Simulation summary

gaseous Mo(NtBu)Me, name: (tert-butylimido)(methyl)molybdenum | binary-encounter-Bethe (BEB) theory on Hartree-Fock orbitals with an ωB97M-V threshold (remark: not checked against measurements; Hartree-Fock's electronic state may differ from DFT's) | total electron-impact ionization cross section at 50 eV 19.5 Å² | total electron-impact ionization cross section at 70 eV 20.6 Å² | total electron-impact ionization cross section at 100 eV 20.0 Å² | total electron-impact ionization cross section at 200 eV 15.9 Å² | total electron-impact ionization cross section at 500 eV 9.35 Å² | total electron-impact ionization cross section at 1000 eV 5.67 Å²
gaseous POF, name: fluorooxophosphorus | binary-encounter-Bethe (BEB) theory on Hartree-Fock orbitals with an ωB97M-V threshold (remark: not checked against measurements) | total electron-impact ionization cross section at 200 eV 4.17 Å² | total electron-impact ionization cross section at 500 eV 2.63 Å² | total electron-impact ionization cross section at 1000 eV 1.64 Å²
the reaction CH2NH2* → CHNH2* + H* on Si-terminated CoSi2(111) | r²SCAN+rVV10//rev-vdW-DF2 (remark: not checked against measurements) | reaction energy (each species adsorbed separately) 0.09 eV
gaseous difluoromethane (CH2F2), F atom (bonded to C; one of 2 alike), isolated molecule | r²SCAN on r²SCAN+rVV10 geometries | Bader charge of F (ground state) -0.67 e | Bader charge of F (with the core hole, counting its charge) 0.09 e
V_O defect in amorphous InGaZnO4 generated with a cooling rate of 3 K/ps, structure 6, 168 atoms per cell, E_F = E_C, μ = ½E(O2) | HISS (remark: a learned potential made the glass; not checked against measurements) | formation energy at the most stable site (charge +2) 3.03 eV | formation energy at the most stable site (charge 0) 3.06 eV
gaseous HfCpCl, name: chloro(cyclopentadienyl)hafnium | ωB97M-V//ωB97X-D3(BJ) (remark: a ground state's spin is unsure; spin-contaminated) | change in the cation's energy on relaxing from the neutral's geometry -0.22 eV | change in the anion's energy on relaxing from the neutral's geometry -0.03 eV
gas-phase reaction Al(NEt2)3 + H2O → Al(NEt2)2(OH) + HNEt2 | CCSD(T)//PBE0-D3(BJ) (remark: not checked against measurements) | reaction enthalpy at 298 K -54.3 kJ/mol
α-quartz SiO2 (P3221), Mg on Si's site next to N on O's site, charge +1, C1 symmetry, local vibrational mode: the only one, mainly a stretch of O-N | RPBE at r²SCAN's lattice (remark: its lab check passed, but had no case like this) | harmonic wavenumber 1333 cm-1
gallium nitride, H_{i}, most favourable atomic arrangement for each defect charge | HSE06 (remark: not checked against measurements) | change in formation energy at a hydrostatic volume change of -1.5% (charge +1, Fermi level at the valence band top) 129 meV | change in formation energy at a hydrostatic volume change of +1.5% (charge +1, Fermi level at the valence band top) -127 meV | change in formation energy at -2% biaxial strain in the (001) plane (charge +1, Fermi level at the valence band top) 252 meV | change in formation energy at +2% biaxial strain in the (001) plane (charge +1, Fermi level at the valence band top) -97 meV | change in formation energy at -1% strain under uniaxial stress along [100] (charge +1, Fermi level at the valence band top) 78 meV | change in formation energy at +1% strain under uniaxial stress along [100] (charge +1, Fermi level at the valence band top) -5 meV
the reaction CH3CO* → CH3* + CO* on Rh(111) | r²SCAN+rVV10//rev-vdW-DF2 (remark: not checked against measurements; the slab's lower magnetic state isn't used) | reaction energy (each species adsorbed separately) -0.55 eV
clean tungsten (110) surface, isopropoxodimethylaluminium adsorbed on a full inhibitor layer of (dimethylamino)trimethylsilane (bound by SiMe3(NMe2) → SiC5H14N* + ½ H2; 2.0 per nm²), less one molecule per cell,, 1.48 nm² surface unit cell | r²SCAN+rVV10 (remark: not checked against measurements) | molecular adsorption energy (negative if bound) -2.87 eV
Ir_6 on clean β-Mo2N(001), most stable structure located, not reacted with the substrate | r²SCAN+rVV10 (remark: this method missed its lab check; rests on an intact structure that is metastable against reacting with the surface; the slab's magnetism may be an artefact; the flat form isn't level) | binding energy per atom against isolated adatoms (positive if bound) 0.30 eV | energy to detach one atom as an isolated adatom 0.71 eV | energy per atom relative to the bulk metal 0.87 eV | binding energy per atom against free atoms (positive if bound) 6.71 eV | energy to split into adsorbed clusters of 4 and 2 atoms 1.96 eV | energy to split into adsorbed clusters of 3 and 3 atoms 1.68 eV